Computed values

| Compound | Symmetry | Method | Mass per unit volume [g/cm³] | Energy relative to competing phases [meV/atom] | Cohesive energy [eV atom⁻¹] | measured |
|---|---|---|---|---|---|---|
| YAl3N4 | Cm | DFT-r2SCAN | 3.84 | 276 | 5.69 | - |
| H3PO4 | R3 | r2SCAN+rVV10 | 1.96 | 14 | 4.37 | H3PO4 (P21/c): cohesive energy = 3243.3 kJ/mol (enthalpy of atomisation at 298.15 K); H3PO4 (phase not stated): density = 2.064 g/cm³ (78 K, gas volumetry) |